Simulation summary

Compound & Symmetry & System & Functional & Magnetization M [μB per atom] & observed \\
\hline
MnPt$_3$ & P4/mmm, tetragonal & +2.4% biaxial strain in the (001) plane & AM05 & 0.0 & unstrained MnPt3 (Cu3Au type, Pm-3m): saturation moment per atom 1.01 μB (0 K, ordered state) \\